LAK on r²SCAN geometries run on a-InGaO (In:Ga = 3:1), In atom (bonded to 6 O at 2.12 to 2.23 Å), defect-free quenched configuration #1 (remark: such values missed their lab check, which had only other elements; a learned potential made the glass) finished: quadrupole coupling constant C_Q of ¹¹⁵In = -32 MHz
r²SCAN+rVV10 run on a shorted capacitor of polar (Pca21) Hf0.5Zr0.5O2 (001) between W(110) electrodes, 8 cation planes thick, ordered alloy, bcc W strained to fit the film, abrupt single-domain model, polarization counted from cubic fluorite, with 1/2 O removed and 1/2 N added for each outermost cation at its top interface, polarized away from the top interface, at the interface that the polarization points toward (remark: not checked against measurements) finished: areal density of contacts between hafnium in the film and tungsten in the electrode = 15.1 per nm², shortest contact distance between film Hf and electrode W atoms = 2.84 angstrom, mean separation of film Hf and electrode W atoms in contact across the interface = 3.30 angstrom
ωB97M-V//ωB97X-D3(BJ) run on addition reaction MoO2Br2 + NH3 → Mo(NH2O)(OH)Br2 in the gas phase finished: triplet-path quantum tunneling correction factor (Eckart method, highest TS, T = 100 °C) = 1, triplet-path quantum tunneling correction factor (Eckart method, highest TS, T = 200 °C) = 1, triplet-path quantum tunneling correction factor (Eckart method, highest TS, T = 300 °C) = 1, triplet-path quantum tunneling correction factor (Eckart method, highest TS, T = 400 °C) = 1
RPBE//rev-vdW-DF2 run on SiClI2 adsorbate on CoSi2(111), Si-terminated (remark: the same calculation in rev-vdW-DF2 missed its lab check) finished: formation energy relative to HCl(g), SiH4(g), HI(g) and H2(g) = -2.15 eV
RPBE ΔSCF on r²SCAN+rVV10 geometries run on clean (110)-oriented NiAl surface, C atom (in CH3; bonded to 3 H, and to Al and 2 Ni of the surface) of reacted ZnMe2 (split into CH3Zn (on Al and Ni) and CH3 (on Al and Ni)), adsorbate coverage of 1.08 per nm² (remark: not checked against measurements; other products may be lower) finished: core-level C 1s binding-energy shift (relative to C bonded to 3 H and Zn in gaseous ZnMe2, after adding the adsorbate-free surface's work function) = -0.84 eV
r²SCAN+rVV10 run on α-cristobalite SiO2(101) with 4.9 single silanols per nm², Hf atom (in C6H17HfN2O2; bonded to 2 N and 2 O, and to 2 O of the surface) of the adsorbed product of the step O-Hf(NEtMe)3* + H2O2 → O-Hf(NEtMe)2(OOH)* + HNEtMe (earlier: Hf(NEtMe)4 binds at O-H and loses NEtMe as HNEtMe), coverage 0.61 per nm² (remark: the product may have lower forms) finished: length of the shortest hafnium–nitrogen bond = 2.00 angstrom, max. Hf-N bond distance = 2.13 angstrom, length of the shortest hafnium–oxygen bond = 2.05 angstrom, max. Hf-O bond distance = 2.24 angstrom, shortest Hf–O_surf bond distance = 1.99 angstrom, longest Hf–O bond length to the surface = 2.48 angstrom
r²SCAN-D4//ωB97X-D3(BJ) run on gas-phase dissociation SeEtF → SeF + C2H5 (remark: not checked against measurements) finished: bond dissociation energy D_0 = 2.52 eV
HSE06+rVV10 on r²SCAN+rVV10 geometries run on Ta adatom on a free-standing 1H-WSe2 monolayer containing a single top-layer Se vacancy (remark: not checked against measurements; from below, a trap on the path costs more to leave; assumes that the spin changes freely) finished: activation energy for passing through the sheet from above, starting from the landing site = 4.51 eV, through-sheet diffusion barrier from below, starting at the landing site = 0.00 eV
ωB97X-D3(BJ) run on gaseous ZnMe(NiPr2), name: (diisopropylamido)(methyl)zinc finished: Zn partial atomic charge (Hirshfeld) = 0.47 e, Hirshfeld charge of the methyl ligand = -0.23 e, Hirshfeld charge on the diisopropylamido ligand = -0.24 e
ωB97M-V/C-PCM//B3LYP-D4 run on Ge-H oxidation of Ge(OH)3-H by CH3COOOH(aq), 1 M etchant, +3 explicit H2O, multi-step oxidation (remark: this method missed its lab check; probably too high, as this functional overestimates saddles with a long O-O bond) finished: Gibbs free energy of TS2 (H–O bond formation, Ge–H and O–O bond cleavage) relative to the separated reactants at 25 °C = 137.6 kJ/mol
ωB97M-V/SMD//B3LYP-D4 with 12 explicit outer waters plus a DLPNO-CCSD(T) correction found without them run on [Pd(NH2OH)(H2O)3]²⁺(aq) ⇌ [Pd(NH2OH)(OH)(H2O)2]⁺(aq) + H⁺(aq), ligand, in any protonation state: hydroxylamine (remark: the same calculation in ωB97M-V/SMD missed its lab check; the method's mean absolute error on like measurements is 1.9 log units; a structure keeps a stray imaginary mode) finished: acid ionization constant (pK_a) at 25 °C = 1.6
ωB97M-V//ωB97X-D3(BJ) run on gaseous RuH⁻, triplet, anion of: ruthenium monohydride (remark: spin-contaminated) finished: E_elec(S = 2) − E_elec(S = 1) = 0.34 eV
r2SCAN meta-GGA run on carbon in Fd-3m, cubic, ordered substitutional alloy with N occupying 1/16 of the C sites, neutral C15N supercell, space group R3m, (111)[11-2] shear, all other stress components relaxed (remark: the cell distorts with no load, and only one orientation of that was followed; on a k-mesh that may miss the band edges) finished: calculated energy gap between the highest occupied and lowest unoccupied states at 8.8% shear strain (vanishing if the guest species supplies carriers) = 0.00 eV, calculated energy gap between the highest occupied and lowest unoccupied states at 9.6% shear strain (vanishing if the guest species supplies carriers) = 0.00 eV
rev-vdW-DF2 run on the reaction Si2H6* → SiH3SiH2* + H* on Si-terminated C54-TiSi2(111) precovered with 3.7 N(CH3)2 per nm², 1.36 nm² cell (remark: this method missed its lab check on clean surfaces' barriers; an adsorbed state may be short-lived; it may split as it lands; the layer rearranges into a higher form than its reference, and a lower one may exist; the barrier may be far too high, as the top wasn't joined to the reactant; no saddle, as the path falls straight to the products) finished: E_max(proposed path) − E(adsorbed reactant) = 0.75 eV
r2SCAN meta-GGA run on Cu3Pt in Pm-3m, cubic, (111) SESF, formed by 1/3[-1-12] slip on both of two consecutive planes (remark: this method missed its lab check) finished: fault energy per unit area = 90.5 mJ/m²
ωB97M-V//ωB97X-D3(BJ) run on the gas-phase dissociation W(vinyl)F5⁺ (rearranged) → WF5 + C2H3⁺ (remark: not checked against measurements; far from the other functionals) finished: dissociation energy (T = 0 K) = 1.50 eV
r2SCAN meta-GGA run on amorphous In-Ga-Zn-O (In:Ga:Zn = 3:1:2), Zn atom (bonded to 4 O; 2.97 Å from the defect) at interstitial H (charge +1; as a hydroxyl; nearest metals Zn at 2.2 Å, Ga at 2.5 Å, In at 2.6 Å, In at 2.9 Å and In at 2.9 Å) (remark: such values missed their lab check; a learned potential made the glass) finished: ⁶⁷Zn NQCC (C_Q) = 10.2 MHz, quadrupole asymmetry parameter η = 0.28
HISS + one-dimensional multiphonon theory with HSE06 coupling run on diamond cubic elemental silicon, zinc–carbon defect pair (Zn(Si)–C(Si)), net spin moment: 2 μB for charge 0, 1 μB for charge -1 (remark: the spin is unsure; from an extrapolated curve; other routes probably dominate; such values missed their lab check badly, and real capture can be far faster) finished: direct nonradiative multiphonon electron capture cross section at T = 300 K, initial charge state 0 = 1.6e-21 cm²
r2SCAN meta-GGA run on amorphous In-Ga-Zn-O (In:Ga:Zn = 1:1:2), O atom (bonded to 2 Ga and 2 Zn; 3.40 Å from the defect) at interstitial H (charge -1; as H on metal; nearest metals Zn at 1.6 Å, Zn at 1.9 Å, Zn at 2.6 Å, Ga at 2.8 Å and Zn at 3.2 Å) (remark: such values missed their lab check; a learned potential made the glass; usually not the lowest form at this charge) finished: oxygen-17 quadrupolar coupling C_Q = -1.93 MHz, quadrupole asymmetry parameter η = 0.25
r²SCAN+rVV10 run on InMe3 adsorbed on bare Si0.5Ge0.5(100), with buckled dimers (p(2×2)), coverage 0.82 per nm², reacted: split into InCH3 (on Ge and Si), CH3 (on Ge) and CH3 (on Si), 2 In-C bonds opened (remark: this method missed its lab check; one random arrangement of the alloy) finished: E_ads for reactive adsorption from the gas phase (negative if exothermic) = -4.24 eV
scalar-relativistic Hartree-Fock run on neutral In atom interacting with a neutral La atom in vacuum, most stable electronic state found, E = 0 for the dissociated atoms (remark: not checked against measurements) finished: E_int at R = 0.8 Å = 761.4 eV, E_int at R = 0.9 Å = 480.5 eV, E_int at R = 1 Å = 307.2 eV, E_int at R = 1.1 Å = 200.6 eV, E_int at R = 1.2 Å = 135.3 eV, E_int at R = 1.3 Å = 93.79 eV
r²SCAN+rVV10 run on MoF6 on AlN(0001) terminated by a 3:1 mix of NH2 and NH3 on the top Al atoms, molecularly adsorbed at 1.00 per nm² (remark: the gap nearly closes, so it's sensitive to the cell and method; the slab has an unscreened polarization field) finished: Q_Bader(adsorbate), net = -0.39 e, vacuum level shift ΔE_vac due to adsorption = 1.14 eV, adsorbate spin magnetic moment from Hirshfeld partitioning (absolute value) = 0.37 μ_B
ωB97X-D3(BJ) run on gaseous Mo(OH), name: hydroxomolybdenum finished: harm. freq. (mode 1/3, ascending) = 639 cm-1, harm. freq. (mode 2/3, ascending) = 653 cm-1, harm. freq. (mode 3/3, ascending) = 3883 cm-1
RPBE ΔSCF on r²SCAN+rVV10 geometries run on bare Rh(111), C atom (bonded to H, 2 C and Mg, and to Rh of the surface) of intact adsorbed MgCp2, coverage 1.01 per nm² (remark: not checked against measurements; partly dissociated, with a bond stretched by over 18%; at best metastable, as a reacted form is lower) finished: core-level C 1s binding-energy shift (relative to C bonded to H, 2 C and Mg in gaseous MgCp2, after adding the adsorbate-free surface's work function) = -0.87 eV
a collision-limit estimate on PBE0-D3(BJ) run on gas-phase reaction Si(NMe2)3(SMe) → Si(NMe2)3 + SMe (remark: not checked against measurements) finished: log10 of an upper bound on the high-pressure rate constant in s⁻¹ at 200 °C = -20.6, log10 of an upper bound on the high-pressure rate constant in s⁻¹ at 300 °C = -13.6, log10 of an upper bound on the high-pressure rate constant in s⁻¹ at 400 °C = -8.7
PBEsol ΔSCF on r²SCAN+rVV10 geometries run on HfO2(-111) (monoclinic, clean surface), F atom (in F5W; bonded to W, and to Hf of the surface; one of 2 alike) of reacted WF6 (split into F5W (on Hf and O) and F (on Hf)), adsorbate coverage of 0.76 per nm² (remark: not checked against measurements; other products may be lower) finished: F 1s binding energy shift relative to F bonded to W in gas-phase WF6 = -3.70 eV
CCSD(T)//PBE0-D3(BJ) run on the gas-phase reaction SiMe2 → SiMe + Me finished: BDE_298 = 306.0 kJ/mol
r2SCAN meta-GGA run on a Ge dangling bond (backed by three Ge) with added H near the interface of GeO2 on Ge(001) (model 2), 2.3 Å into the Ge from interface 1 (remark: one site in one model; a lower structure may be missing; not checked against measurements) finished: passivation energy relative to H2 molecules (negative if exothermic) with the Fermi level at Ge midgap = -0.48 eV
PBE0-D3(BJ) run on gas-phase reaction HfMeCl3 → HfCl3 + Me (remark: not checked against measurements) finished: BDE_298 = 317.9 kJ/mol, ΔS_rxn at 298 K and 1 bar = 149 J/(mol K)
transition-state theory on r²SCAN+rVV10 run on hydroxylated monoclinic ZrO2(-111), with 4.5 bridging OH per nm², reaction [C5H13O2Si]* + Ru(EtCp)2 → EtCp* + [C5H13O2Si]Ru(EtCp)* (Ru(EtCp)2 = bis(ethylcyclopentadienyl)ruthenium) at a full inhibitor layer of trimethoxy(propyl)silane (bound by Si(nPr)(OMe)3 + H* → SiC5H13O2* + CH4O; 2.3 per nm²), 1.33 nm² cell, gas at 10 Pa (remark: not checked against measurements; from a constrained structure, not a true saddle; with estimated vibrations) finished: lg(A/s⁻¹) for the forward reaction of the adsorbed reactant, T = 250 °C = 12.5, log10 of the forward rate constant from the adsorbed state (s⁻¹) at 250 °C = -37.6
PBE0-D3(BJ) on r²SCAN+rVV10 geometries run on P-doped silica glass (PSG, atomic P/Si = 1/8, Si32P4O74 supercell), one Cl2 molecule, lowest-energy site in one cell, centered 2.67 Å from the nearest atom of the pristine glass, shortest contact Cl–O 2.84 Å (remark: not checked against measurements; the glass is a bond-switching model) finished: binding energy of the dissolved species in the host (free gas as zero, negative if bound) = 0.00 eV
r²SCAN+rVV10 run on polar orthorhombic (Pca21) Hf0.5Zr0.5O2 with Y on 18.8% of the cation sites and compensating vacancies on 4.69% of the O sites, no applied stress, random alloy modelled by one Hf13Zr13Y6O61 SQS, single-domain, axis convention: 1 the longest axis, 3 parallel to P on the fluorite-referenced branch (remark: not checked against measurements; the polar phase is strongly distorted; a more distorted form of the stress-free polar phase is lower; functionals disagree widely) finished: 33 component of the piezoelectric strain tensor d = -1.7 pm/V, effective d33,f of a film clamped by its substrate, along c = -1.96 pm/V